DFT results

DFT-r2SCAN run on Cu at the Σ9 (221)[1-10] symmetric tilt grain boundary in fcc Rh, most stable site, one solute atom per 0.87 nm² finished: shortest Cu–Rh interatomic distance involving the solute = 2.61 Å, Bader partial charge of the Cu impurity atom = 0.24 e, V_Vor(Cu solute) = 13.4 Å^3